Simulation summary

crystal, symmetry, system, functional, result, observed
(011) Y2Si surface, "Cmcm, #63", -, DFT-r2SCAN, surface energy σ 1.07 J m⁻², -
CoAs2, P21/c, -, DFT-r2SCAN, formation enthalpy -0.28 eV atom⁻¹, "formation enthalpy -92.1 kJ/mol, or -0.318 eV/atom"
RuReTi2, "Fm-3m, #225", -, DFT-r2SCAN, mean formation energy of a set of vacancies 2.13 eV, -
SnIn2ZnO6, "Ibca, #73", -, r²SCAN+rVV10, net magnetization 0.00 μB per atom, -
Fe11Mn13O32, "P-1, #2", -, r²SCAN+U, crystal density 4.90 g cm⁻³; E_hull (compound itself excluded from the hull) 12 meV atom⁻¹, -
ZrIr2Zn, Fm-3m, -, DFT-r2SCAN, formation enthalpy -0.73 eV atom⁻¹, -
Mo2VC2, "R-3m, #166", Zn_i center, DFT-r2SCAN, binding energy E_b of one inserted Zn atom -4.58 eV; single-Zn insertion potential -2.29 V; V(host + one Zn atom) − V(host) 18.0 Å^3; net cell magnetic moment change ΔM for one added Zn atom 0.00 Bohr magnetons, -
(100) GaZn3Ti4 surface, "Pmmm, #47", -, DFT-r2SCAN, surface energy σ 2.08 J m⁻², -
Ca2PdIn3, Cm, (001) surface, DFT-r2SCAN, surface energy σ 0.72 J m⁻², -
EuSr3O4, "Cmmm, #65", -, r²SCAN+rVV10, net magnetization 0.88 μB per atom, -
SrScF5, C2/c, -, DFT-HSE06, theoretical min. direct gap 8.36 eV, -
Y8Sc7O24As, "P-1, #2", NM calculation, r²SCAN0, average volume per atom 12.1 Å3/atom, -
Eu2Zn2As3, C2/m, (001) surface, r²SCAN+rVV10, work function Φ 2.99 eV, -
LaHSiO3, P-62c, -, "r²SCAN+U ΔSCF, scaled to measurement", estimated position of the lowest-energy 4f–5d absorption of trivalent cerium 3.96 eV, -
NiNbAs, "Pnma, #62", -, DFT-PBEsol, formation enthalpy -0.61 eV atom⁻¹, -
(001) PtMg11Sr surface, "C2/m, #12", -, DFT-r2SCAN, surface energy σ 0.78 J m⁻², -
Sn2IrCa, "Cmcm, #63", -, DFT-r2SCAN, net magnetization 0.00 μB per atom, -
AgCuTi4, "P4/mmm, #123", -, revTPSS, crystal density 6.34 g cm⁻³; DOS(E_F) 0.61 per eV per atom, -
BaSe2S, P21, (11-1) surface, DFT-r2SCAN, surface energy σ 0.35 J m⁻², -
AlPt6La2, "R-3m, #166", -, DFT-r2SCAN, modulus of rigidity 38 GPa; Young's modulus 105 GPa, -
K2NpO4, I4/mmm, (001) surface, DFT-r2SCAN, E_ads(H) on an anion -0.03 eV, -
Cs4Au, Cmmm, (130) surface, r²SCAN+rVV10, work function Φ 2.00 eV, -
(0001) Ga2PbI6 surface, "R3, #146", -, r²SCAN+rVV10, surface energy σ 0.10 J m⁻², -
Ga5Gd3O12, "Ia-3d, #230", Fe_i center, DFT-r2SCAN, V(host + one Fe atom) − V(host) 19.6 Å^3; net cell magnetic moment change ΔM for one added Fe atom 2 Bohr magnetons, -